First-principles data

We ran MACE-MPA-0 (machine-learned potential) on KSTl (P3m1) and found that its elastic tensor component C44 is 6.72 GPa, its polycrystalline Poisson's ratio ν (Hill average) is 0.311, its vL (polycrystal) is 2.378 km/s, its polycrystalline transverse sound velocity is 1.245 km/s and its Debye temperature ΘD from the average sound velocity is 129.0 K.

When Mg3S5Se3Zn5 (P3m1) is calculated with PET-OMat-S+D3(BJ) (machine-learned potential), the elastic tensor component C44 is 20.54 GPa, the polycrystalline Poisson's ratio ν (Hill average) is 0.330, the vL (polycrystal) is 5.029 km/s, the polycrystalline transverse sound velocity is 2.533 km/s and the Debye temperature ΘD from the average sound velocity is 303.2 K.